Simulation summary

[HSE] HfTiSi (P4/nmm), +1.6% uniaxial strain along [110]: volume = 17.3 Å³/atom
[SCAN0] MgAs4O8 (P-1): calculated band gap = 3.47 eV
[SevenNet-l3i5 (machine-learned potential)] Al5GaSbAs5 (P3m1) (remark: without LO-TO splitting): highest zone-center phonon frequency = 353 cm-1
[r²SCAN] AlInY2 (Amm2), lattice fixed to that of Y2InSn: mean distance to the nearest neighbour = 2.997 Å, mean distance from the Al site to its 9 nearest neighbours = 3.148 Å
[r²SCAN] Ga2Ru (Fddd), at a pressure of 4.5 GPa: calculated band gap = 0.28 eV; vs experimental value: Ga2Ru (Fddd) at ambient pressure: optical gap = 0.85 eV (298 K)
[r²SCAN] FeP2 (I4/mcm): density of states within about 0.2 eV of the Fermi level = 0.470 states/eV per atom
[r²SCAN] Cu3In2YO6 (C2/m): density = 5.882 g/cm³, mean distance to the nearest neighbour = 1.920 Å, lattice constant a = 5.859 Å, lattice constant b = 10.15 Å, lattice constant c = 6.072 Å, β of the conventional cell = 108.8 °
[r²SCAN] YRh4P3 (P4/mmm), on the lattice of CaRh4P3: calculated band gap = 0.00 eV
[HSE] In2AuLa3 (P4/mmm): lowest optical phonon at the zone centre (negative if imaginary) = 48.97 cm⁻¹
[PET-OMat-S (machine-learned potential)] In3PtRh2Mg3 (P-62m): lowest optical phonon at the zone centre (negative if imaginary) = 72.53 cm⁻¹
[r²SCAN] Rb3ClBr2 (P-3m1): lowest optical phonon at the zone centre (negative if imaginary) = 48.70 cm⁻¹
[SevenNet-0+D3(BJ) (machine-learned potential)] NaSbOCl4 (C2/m): lowest optical phonon at the zone centre (negative if imaginary) = -62.65 cm⁻¹